{"formula": "Cl at the Mo Σ3 (112) symmetric tilt GB with [1-10] tilt axis (bcc)", "case": "solute replacing Mo at 1.4 Å from the GB plane, coverage of 1 atom per 0.73 nm²", "xc": "DFT-r2SCAN", "remark": "this method missed its lab check", "impurity segregation energy with respect to the substitutional position in bulk Mo (negative = attractive) [eV]": -0.63}
{"formula": "chlorine at the coincidence-lattice interface between the (110) face of Mo and the (001) face of TiN", "case": "interfacial solute density of one atom per 0.84 nm², 12:10 surface cells in coincidence at 26.2°, TiN side strained by -1.9% and -4.1%", "xc": "RPBE", "remark": "not checked against measurements; an idealized interface, with no sites tried inside the TiN", "energy change on moving the solute from a substitutional site in bulk Mo to the most stable segregation site [eV]": -2.69}